Relaxed structures from a DFT study of Ti on Ge's site at the 90° Shockley partial in Ge (Fd-3m)

They can include metastable forms and reference structures, such as a clean host or a free molecule. Learned potentials proposed many of the starting structures, and made any amorphous part.

The defect in the dipole's cell (Ge575Ti, charge -2), relaxed in r2SCAN:
576
Lattice="19.6666 -19.7399 -0.006 21.9507 19.7399 -0.0039 0 0 16.0607" pbc="T T T"
Ge 17.264 -16.039 0.036
Ge 17.174 -13.576 0.015
Ge 24.105 -13.557 0.034
Ge 19.487 -12.747 0.019
Ge 26.371 -12.683 0.034
Ge 12.451 -10.301 0.012
Ge 26.344 -10.248 -0.006
Ge 7.801 -6.951 0.039
Ge 10.133 -6.047 0.037
Ge 33.199 -2.99 0.047
Ge 37.205 0.381 0.025
Ge 36.906 2.85 0.021
Ge 32.08 3.489 0.008
Ge 32.068 6.018 0.014
Ge 34.399 6.93 0.014
Ge 27.414 9.454 0.003
Ge 29.755 10.284 0.017
Ge 22.715 12.743 0.012
Ge 18.11 13.57 0.003
Ge 25.027 13.566 0.027
Ge 18.011 16.021 0.026
Ge 20.279 16.863 0.041
Ge 21.932 -16.857 0.065
Ge 10.122 -3.522 0.062
Ge 5.28 -2.871 0.087
Ge 39.588 -0.418 0.065
Ge 2.59 0.421 0.134
Ge 9.036 3.033 0.115
Ge 4.535 3.729 0.083
Ge 24.925 16.027 0.056
Ge 4.942 -0.409 0.23
Ge 32.73 -0.592 0.323
Ge 9.485 0.653 0.541
Ge 11.857 0.669 1.498
Ge 30.471 -0.625 1.716
Ge 16.442 -0.417 1.79
Ge 20.785 -3.702 1.936
Ge 13.73 -3.633 1.902
Ge 29.933 -3.004 1.935
Ge 16.133 -2.868 1.91
Ge 23.119 -2.858 1.947
Ge 23.394 -0.405 1.921
Ge 18.801 0.409 1.871
Ge 25.749 0.422 1.946
Ge 19.096 2.861 1.914
Ge 12.302 3.052 1.871
Ge 21.428 3.705 1.939
Ge 14.615 3.759 1.892
Ge 14.674 6.201 1.933
Ge 16.979 6.993 1.948
Ge 18.474 -16.853 2.048
Ge 13.675 -13.595 2.028
Ge 20.662 -13.563 2.032
Ge 15.997 -12.75 2.021
Ge 22.955 -12.73 2.035
Ge 15.974 -10.277 1.996
Ge 22.922 -10.273 2.001
Ge 29.779 -10.212 1.958
Ge 18.303 -9.457 1.992
Ge 11.29 -9.432 2.024
Ge 25.213 -9.425 1.998
Ge 32.092 -7.068 1.963
Ge 18.34 -6.992 1.961
Ge 25.242 -6.979 1.972
Ge 11.305 -6.92 2.032
Ge 20.67 -6.164 1.964
Ge 27.541 -6.162 1.958
Ge 34.375 -6.247 1.998
Ge 13.664 -6.12 1.955
Ge 34.326 -3.823 2.026
Ge 27.617 -3.721 1.95
Ge 36.548 -2.891 2.039
Ge 33.392 2.768 2.042
Ge 26.073 2.873 1.957
Ge 28.477 3.64 1.984
Ge 35.705 3.672 2.032
Ge 28.543 6.122 1.994
Ge 21.542 6.167 1.96
Ge 30.908 6.907 2.018
Ge 23.872 6.996 1.977
Ge 10.119 7.112 1.95
Ge 17.004 9.436 1.972
Ge 30.921 9.419 2.023
Ge 23.908 9.461 1.997
Ge 12.434 10.255 1.961
Ge 19.295 10.281 1.984
Ge 26.238 10.28 2.011
Ge 19.26 12.735 2.005
Ge 26.214 12.753 2.034
Ge 21.552 13.569 2.021
Ge 21.45 16.025 2.044
Ge 20.764 -16.021 2.064
Ge 6.59 -6.147 2.051
Ge 6.509 -3.671 2.086
Ge 8.828 -2.769 2.107
Ge 1.48 -0.418 2.125
Ge 36.238 -0.43 2.115
Ge 40.754 0.424 2.059
Ge 5.682 2.897 2.104
Ge 7.904 3.83 2.11
Ge 7.849 6.262 2.054
Ge 23.738 16.856 2.067
Ge 33.885 0.331 2.231
Ge 6.044 0.443 2.271
Ge 8.425 -0.325 2.473
Ge 12.923 -0.312 3.583
Ge 15.319 0.425 3.768
Ge 17.288 -3.701 3.924
Ge 19.649 -2.877 3.938
Ge 12.559 -2.764 3.9
Ge 19.926 -0.421 3.889
Ge 26.968 -0.393 3.905
Ge 29.45 0.255 3.909
Ge 22.278 0.423 3.925
Ge 15.664 2.872 3.893
Ge 22.564 2.879 3.945
Ge 17.984 3.692 3.921
Ge 11.252 3.938 3.904
Ge 11.26 6.341 3.945
Ge 13.574 7.046 3.947
Ge 17.192 -13.558 4.034
Ge 19.502 -12.735 4.036
Ge 26.371 -12.68 4.05
Ge 12.46 -10.29 4.029
Ge 19.47 -10.273 4.005
Ge 26.347 -10.244 4.01
Ge 14.798 -9.453 4.001
Ge 21.78 -9.442 4.004
Ge 28.635 -9.421 3.97
Ge 14.829 -6.968 3.967
Ge 21.818 -6.982 3.975
Ge 28.647 -6.999 3.968
Ge 30.959 -6.276 3.966
Ge 17.183 -6.168 3.963
Ge 24.129 -6.137 3.976
Ge 30.989 -3.87 3.962
Ge 24.248 -3.679 3.955
Ge 33.236 -2.995 4.037
Ge 26.564 -2.832 3.953
Ge 29.673 2.747 3.965
Ge 36.946 2.877 4.049
Ge 32.107 3.523 4.032
Ge 24.924 3.705 3.963
Ge 32.087 6.04 4.03
Ge 18.091 6.15 3.952
Ge 25.028 6.172 3.983
Ge 34.417 6.947 4.032
Ge 20.402 6.992 3.968
Ge 27.383 6.974 3.998
Ge 13.579 9.468 3.968
Ge 20.436 9.452 3.992
Ge 27.413 9.457 4.017
Ge 15.878 10.259 3.982
Ge 22.747 10.283 4.006
Ge 29.756 10.284 4.032
Ge 15.851 12.689 4.004
Ge 22.715 12.745 4.029
Ge 18.119 13.56 4.017
Ge 25.026 13.568 4.044
Ge 18.031 16.009 4.041
Ge 21.929 -16.856 4.084
Ge 17.296 -16.019 4.057
Ge 24.105 -13.555 4.05
Ge 7.801 -6.95 4.054
Ge 10.133 -6.046 4.052
Ge 10.12 -3.521 4.078
Ge 5.279 -2.868 4.105
Ge 39.708 -0.411 4.087
Ge 37.393 0.427 4.074
Ge 9.034 3.033 4.13
Ge 4.532 3.73 4.101
Ge 24.924 16.03 4.075
Ge 20.297 16.86 4.057
Ge 32.813 -0.593 4.249
Ge 2.576 0.421 4.161
Ge 4.933 -0.408 4.251
Ge 9.48 0.653 4.556
Ge 11.854 0.668 5.513
Ge 16.442 -0.417 5.801
Ge 20.791 -3.699 5.95
Ge 13.73 -3.633 5.917
Ge 16.133 -2.867 5.923
Ge 23.425 -0.407 5.923
Ge 18.801 0.41 5.881
Ge 25.794 0.413 5.914
Ge 19.096 2.862 5.928
Ge 12.301 3.051 5.886
Ge 14.614 3.758 5.908
Ge 14.674 6.2 5.95
Ge 13.687 -13.585 6.046
Ge 16.006 -12.743 6.039
Ge 15.979 -10.272 6.013
Ge 22.926 -10.268 6.017
Ge 29.779 -10.211 5.972
Ge 18.307 -9.453 6.009
Ge 11.291 -9.432 6.04
Ge 25.218 -9.417 6.014
Ge 32.091 -7.061 5.979
Ge 18.343 -6.988 5.976
Ge 25.251 -6.968 5.988
Ge 11.305 -6.92 6.048
Ge 34.381 -6.257 6.007
Ge 20.674 -6.161 5.978
Ge 13.664 -6.12 5.97
Ge 27.551 -6.142 5.974
Ge 34.332 -3.838 6.03
Ge 27.641 -3.695 5.964
Ge 29.965 -2.976 5.975
Ge 23.127 -2.858 5.958
Ge 36.557 -2.903 6.041
Ge 30.632 -0.61 5.964
Ge 33.423 2.765 6.037
Ge 26.084 2.866 5.961
Ge 28.489 3.627 5.966
Ge 21.429 3.705 5.95
Ge 28.548 6.112 5.996
Ge 21.542 6.168 5.974
Ge 30.91 6.909 6.031
Ge 16.98 6.991 5.962
Ge 23.872 6.996 5.99
Ge 10.119 7.112 5.965
Ge 17.005 9.433 5.987
Ge 30.921 9.42 6.038
Ge 23.908 9.462 6.012
Ge 12.433 10.261 5.977
Ge 19.295 10.28 6.002
Ge 26.237 10.281 6.026
Ge 19.261 12.735 6.026
Ge 21.553 13.569 6.04
Ge 18.476 -16.852 6.079
Ge 20.766 -16.02 6.087
Ge 20.664 -13.561 6.052
Ge 22.957 -12.726 6.053
Ge 6.589 -6.146 6.066
Ge 6.508 -3.67 6.103
Ge 8.827 -2.769 6.124
Ge 36.355 -0.434 6.086
Ge 34.06 0.354 6.07
Ge 40.754 0.424 6.132
Ge 5.682 2.898 6.121
Ge 35.721 3.685 6.057
Ge 7.904 3.83 6.126
Ge 7.849 6.263 6.069
Ge 26.213 12.754 6.05
Ge 21.45 16.026 6.069
Ge 23.738 16.858 6.09
Ge 1.48 -0.417 6.17
Ge 6.041 0.444 6.29
Ge 8.423 -0.325 6.489
Ge 12.925 -0.312 7.597
Ge 15.322 0.423 7.78
Ge 17.285 -3.703 7.938
Ge 19.646 -2.878 7.949
Ge 12.56 -2.764 7.915
Ge 32.8 -0.566 7.906
Ge 19.928 -0.423 7.894
Ge 29.278 0.325 7.866
Ge 22.281 0.422 7.92
Ge 15.665 2.87 7.906
Ge 17.985 3.693 7.936
Ge 11.253 3.938 7.919
Ge 12.455 -10.298 8.045
Ge 19.466 -10.279 8.022
Ge 26.347 -10.243 8.025
Ge 14.793 -9.458 8.016
Ge 21.777 -9.446 8.021
Ge 28.635 -9.422 7.983
Ge 14.826 -6.972 7.983
Ge 21.815 -6.985 7.991
Ge 28.646 -7 7.98
Ge 30.957 -6.279 7.99
Ge 17.18 -6.17 7.977
Ge 24.126 -6.14 7.992
Ge 30.995 -3.873 7.989
Ge 24.243 -3.683 7.972
Ge 33.232 -2.978 8.011
Ge 26.561 -2.843 7.973
Ge 26.877 -0.394 7.953
Ge 29.638 2.781 7.988
Ge 22.566 2.877 7.954
Ge 32.095 3.488 8.041
Ge 24.926 3.702 7.966
Ge 32.079 6.017 8.035
Ge 18.091 6.152 7.969
Ge 25.03 6.169 7.993
Ge 11.26 6.342 7.96
Ge 34.407 6.935 8.046
Ge 13.573 7.049 7.963
Ge 20.402 6.992 7.984
Ge 27.385 6.967 8.005
Ge 13.577 9.471 7.985
Ge 20.435 9.452 8.009
Ge 27.415 9.452 8.028
Ge 15.878 10.254 7.997
Ge 22.747 10.282 8.021
Ge 29.754 10.286 8.045
Ge 15.853 12.682 8.015
Ge 22.714 12.744 8.047
Ge 18.115 13.564 8.034
Ge 21.931 -16.856 8.105
Ge 17.275 -16.033 8.082
Ge 17.182 -13.571 8.054
Ge 24.106 -13.555 8.067
Ge 19.493 -12.742 8.055
Ge 26.372 -12.68 8.066
Ge 7.8 -6.949 8.068
Ge 10.133 -6.046 8.068
Ge 10.121 -3.521 8.093
Ge 5.278 -2.87 8.124
Ge 39.636 -0.416 8.143
Ge 36.923 2.853 8.079
Ge 9.035 3.033 8.146
Ge 4.534 3.73 8.119
Ge 25.025 13.568 8.061
Ge 18.019 16.015 8.062
Ge 24.922 16.029 8.095
Ge 20.286 16.862 8.08
Ge 2.582 0.421 8.193
Ge 37.28 0.39 8.172
Ge 4.937 -0.409 8.276
Ge 9.483 0.653 8.57
Ge 11.857 0.669 9.527
Ge 16.445 -0.418 9.814
Ge 13.731 -3.634 9.931
Ge 16.134 -2.868 9.937
Ge 30.383 -0.508 9.903
Ge 23.373 -0.406 9.943
Ge 18.804 0.408 9.891
Ge 25.72 0.427 9.941
Ge 19.097 2.861 9.941
Ge 12.303 3.051 9.901
Ge 14.616 3.756 9.921
Ge 15.961 -10.296 10.028
Ge 22.923 -10.273 10.033
Ge 29.778 -10.212 9.987
Ge 18.292 -9.469 10.024
Ge 25.214 -9.422 10.03
Ge 32.093 -7.066 9.993
Ge 18.333 -7 9.991
Ge 25.244 -6.976 10.004
Ge 34.375 -6.26 10.009
Ge 20.664 -6.17 9.993
Ge 27.546 -6.156 9.988
Ge 13.663 -6.121 9.985
Ge 34.325 -3.843 10.017
Ge 20.777 -3.707 9.963
Ge 27.626 -3.715 9.985
Ge 23.109 -2.861 9.97
Ge 29.936 -2.947 9.982
Ge 26.065 2.875 9.98
Ge 28.467 3.642 9.994
Ge 21.43 3.704 9.961
Ge 28.539 6.123 10.016
Ge 14.676 6.197 9.962
Ge 21.543 6.167 9.988
Ge 30.904 6.908 10.036
Ge 16.979 6.995 9.981
Ge 23.874 6.994 10.002
Ge 10.119 7.112 9.98
Ge 17.002 9.44 10.007
Ge 30.919 9.418 10.048
Ge 23.909 9.46 10.026
Ge 12.43 10.256 9.999
Ge 19.294 10.283 10.018
Ge 26.239 10.278 10.038
Ge 19.255 12.738 10.043
Ge 18.468 -16.86 10.097
Ge 20.76 -16.024 10.104
Ge 13.644 -13.641 10.06
Ge 20.66 -13.566 10.069
Ge 15.971 -12.776 10.054
Ge 22.953 -12.73 10.069
Ge 11.288 -9.434 10.054
Ge 11.305 -6.922 10.062
Ge 6.59 -6.149 10.082
Ge 6.511 -3.672 10.118
Ge 36.533 -2.877 10.054
Ge 8.829 -2.77 10.139
Ge 36 -0.446 10.105
Ge 33.319 2.657 10.063
Ge 5.686 2.897 10.137
Ge 35.64 3.61 10.072
Ge 7.906 3.83 10.142
Ge 7.85 6.263 10.085
Ge 26.215 12.751 10.064
Ge 21.548 13.569 10.057
Ge 21.44 16.025 10.087
Ge 23.73 16.856 10.108
Ge 1.465 -0.42 10.192
Ge 33.475 0.133 10.218
Ge 40.728 0.416 10.158
Ge 6.05 0.444 10.307
Ge 8.43 -0.325 10.505
Ge 12.929 -0.312 11.611
Ge 15.326 0.423 11.795
Ge 12.561 -2.764 11.929
Ge 19.909 -0.424 11.915
Ge 29.125 0.307 11.906
Ge 22.252 0.425 11.945
Ge 15.667 2.871 11.922
Ge 11.255 3.938 11.934
Ge 19.456 -10.29 12.036
Ge 26.355 -10.233 12.04
Ge 14.786 -9.465 12.031
Ge 21.767 -9.455 12.035
Ge 28.648 -9.408 11.999
Ge 14.823 -6.978 11.997
Ge 21.803 -6.995 12.006
Ge 28.662 -6.977 11.997
Ge 17.176 -6.174 11.993
Ge 24.113 -6.153 12.007
Ge 30.982 -6.246 12.002
Ge 31.024 -3.813 11.999
Ge 17.281 -3.706 11.954
Ge 24.211 -3.697 11.985
Ge 19.641 -2.881 11.966
Ge 26.527 -2.88 11.985
Ge 33.347 -2.915 12.039
Ti 31.814 -0.926 12.028
Ge 26.776 -0.433 11.961
Ge 29.61 2.76 12.002
Ge 22.557 2.879 11.972
Ge 32.066 3.508 12.047
Ge 17.987 3.691 11.951
Ge 24.916 3.709 11.987
Ge 18.092 6.15 11.984
Ge 25.026 6.174 12.011
Ge 11.261 6.341 11.974
Ge 13.577 7.041 11.976
Ge 20.403 6.991 11.998
Ge 27.38 6.976 12.024
Ge 13.581 9.46 11.996
Ge 20.436 9.452 12.023
Ge 27.413 9.457 12.046
Ge 15.872 10.271 12.016
Ge 22.748 10.28 12.036
Ge 15.837 12.706 12.039
Ge 18.105 13.572 12.05
Ge 21.935 -16.855 12.117
Ge 17.248 -16.051 12.09
Ge 17.165 -13.587 12.065
Ge 24.11 -13.551 12.081
Ge 19.479 -12.753 12.068
Ge 26.377 -12.673 12.08
Ge 12.449 -10.306 12.058
Ge 7.802 -6.953 12.083
Ge 10.133 -6.047 12.082
Ge 10.123 -3.522 12.108
Ge 5.279 -2.871 12.137
Ge 39.553 -0.424 12.137
Ge 37.147 0.35 12.131
Ge 36.889 2.825 12.082
Ge 4.538 3.733 12.133
Ge 32.054 6.027 12.051
Ge 34.389 6.924 12.059
Ge 29.756 10.281 12.06
Ge 22.714 12.742 12.06
Ge 25.027 13.564 12.075
Ge 17.994 16.022 12.074
Ge 24.924 16.026 12.107
Ge 20.265 16.862 12.093
Ge 2.588 0.422 12.201
Ge 9.037 3.032 12.161
Ge 4.941 -0.41 12.287
Ge 9.489 0.653 12.585
Ge 11.862 0.67 13.541
Ge 16.441 -0.418 13.834
Ge 13.73 -3.635 13.947
Ge 18.798 0.408 13.915
Ge 12.304 3.052 13.916
Ge 14.617 3.757 13.938
Ge 15.957 -10.3 14.042
Ge 22.92 -10.276 14.046
Ge 29.778 -10.214 14.002
Ge 18.288 -9.472 14.038
Ge 25.212 -9.426 14.044
Ge 32.094 -7.074 14.007
Ge 18.33 -7.003 14.006
Ge 25.239 -6.98 14.017
Ge 20.66 -6.172 14.009
Ge 27.541 -6.165 14.006
Ge 13.662 -6.122 14
Ge 20.772 -3.709 13.981
Ge 27.615 -3.726 13.989
Ge 29.922 -2.957 14.006
Ge 16.132 -2.869 13.954
Ge 23.103 -2.864 13.991
Ge 30.251 -0.498 13.989
Ge 23.356 -0.407 13.96
Ge 33.337 0.125 13.997
Ge 25.696 0.431 13.967
Ge 19.096 2.861 13.959
Ge 26.056 2.878 13.998
Ge 28.458 3.645 14.006
Ge 21.429 3.705 13.982
Ge 28.535 6.125 14.032
Ge 14.677 6.197 13.979
Ge 21.542 6.167 14.005
Ge 16.98 6.996 13.993
Ge 23.873 6.995 14.021
Ge 10.12 7.11 13.994
Ge 17.002 9.441 14.018
Ge 23.909 9.46 14.042
Ge 12.432 10.25 13.999
Ge 19.294 10.284 14.031
Ge 18.463 -16.861 14.098
Ge 20.756 -16.026 14.112
Ge 13.635 -13.646 14.072
Ge 20.657 -13.569 14.079
Ge 15.964 -12.781 14.066
Ge 22.951 -12.732 14.081
Ge 11.287 -9.436 14.069
Ge 11.304 -6.923 14.077
Ge 34.365 -6.242 14.051
Ge 6.592 -6.15 14.096
Ge 34.311 -3.817 14.081
Ge 6.513 -3.674 14.131
Ge 36.527 -2.868 14.084
Ge 35.933 -0.45 14.136
Ge 40.713 0.413 14.129
Ge 33.293 2.66 14.06
Ge 5.687 2.897 14.15
Ge 35.627 3.603 14.075
Ge 7.85 6.263 14.098
Ge 30.901 6.906 14.063
Ge 30.918 9.417 14.07
Ge 26.239 10.279 14.056
Ge 19.253 12.74 14.053
Ge 26.216 12.751 14.08
Ge 21.547 13.569 14.068
Ge 21.439 16.026 14.092
Ge 23.73 16.855 14.115
Ge 8.83 -2.77 14.153
Ge 1.455 -0.421 14.184
Ge 7.907 3.83 14.155
Ge 6.057 0.444 14.317
Ge 8.434 -0.326 14.518
Ge 12.925 -0.312 15.629
Ge 15.322 0.423 15.814
Ge 12.56 -2.764 15.945
Ge 19.916 -0.424 15.936
Ge 15.665 2.871 15.939
Ge 11.254 3.939 15.949
Ge 19.461 -10.284 16.049
Ge 14.79 -9.462 16.045
Ge 21.772 -9.451 16.049
Ge 28.633 -9.431 16.014
Ge 14.824 -6.975 16.012
Ge 21.808 -6.99 16.02
Ge 28.641 -7.011 16.013
Ge 30.954 -6.301 16.006
Ge 17.177 -6.172 16.009
Ge 24.118 -6.147 16.022
Ge 30.973 -3.899 16.004
Ge 17.282 -3.705 15.97
Ge 24.226 -3.69 15.999
Ge 19.642 -2.88 15.985
Ge 26.544 -2.864 15.998
Ge 26.794 -0.409 15.967
Ge 22.263 0.424 15.974
Ge 29.145 0.354 15.98
Ge 29.613 2.793 16.022
Ge 22.56 2.879 15.992
Ge 17.985 3.692 15.967
Ge 24.92 3.707 16.012
Ge 18.091 6.151 15.998
Ge 25.027 6.173 16.029
Ge 11.26 6.342 15.99
Ge 13.575 7.047 15.99
Ge 20.402 6.991 16.014
Ge 27.382 6.971 16.045
Ge 13.578 9.469 16.011
Ge 20.436 9.451 16.036
Ge 15.874 10.263 16.029
Ge 22.747 10.282 16.051
Ge 15.846 12.695 16.055
